DFT results

r2SCAN meta-GGA gives YGa$_3$ (Pm$\bar{3}$m) (remark: without LO-TO splitting) an ω$_{max}$(Γ) of 212 cm^-1. GGA-PBE gives TiTaRu$_2$ (Fm$\bar{3}$m) a V/N of 15.3 Å³ per atom. GGA-PBE gives Sr2HfNbO6 (#123) a formation energy from the elements of -3.03 eV per atom. HSE06@PBE gives Pb7S6Se (C2/m) a calculated bandgap energy of 0.78 eV. GGA-PBE predicts that TaNbV2N4 (Pmm2) (+3% biaxial strain in the (001) plane) has a V/N of 10.3 Å³ per atom. GFN1-xTB (tight binding) predicts that Ge$_3$Si$_7$ (Cm) (-0.8% uniaxial strain along [010]) has a ΔE vs. the undeformed cell of 0.541 meV per atom and a uniaxial tensile stress (negative in compression) of -0.954 GPa. DFT-LDA predicts that 1T-SnSe$_2$ (at 2 GPa) (remark: without LO-TO splitting) has an ω$_{max}$(Γ) of 245 cm^-1. MACE-MPA-0 (machine-learned potential) gives CrTi$_2$TaC$_4$ (Cmmm) (-1% uniaxial strain along [001]) a ΔE vs. the undeformed cell of 1.403 meV per atom and a uniaxial tensile stress (negative in compression) of -4.549 GPa.